First-principles data

Q: What does r2SCAN+rVV10 give for In₃AlAs₄ (space group P4̄3m)?
A: The electron mass in the lightest direction is 0.06 mₑ, the electron mass in the heaviest direction is 0.06 mₑ, the electrons' distance to the next band at their edge is 1.16 eV, the electrons' least distance to the next band, among the states near their edge is 1.07 eV, the distance from the electrons' edge to the other spin's is 0.00 eV and the hole mass in the lightest direction is 0.51 mₑ.

Task: estimate the a calculation of effective masses (r2SCAN on HSE06's structure, without spin-orbit coupling) result for tetragonal GeO₂.
Answer: electron mass in the lightest direction 0.24 mₑ, electron mass in the heaviest direction 0.30 mₑ, density-of-states mass of the electrons 0.27 mₑ, electrons' distance to the next band at their edge 4.14 eV, electrons' least distance to the next band, among the states near their edge 4.04 eV and distance from the electrons' edge to the other spin's 0.00 eV